Task: estimate the DFT (r2SCAN) result for Ti6GaPb (space group P-6m2) (+2% uniaxial strain along [11-20]).
Answer: strain energy E$_{s}$ 1.164 meV per atom and uniaxial normal stress (compression negative) 1.371 GPa

Q: What does DFT (PBEsol) give for ordered In$_{0.4}$Ga$_{0.6}$N (space group #160) (+4.5% shear deformation between [1-100] and [11-20])?
A: The strain energy E$_{s}$ is 7.118 meV per atom and the shear stress is 3.868 GPa.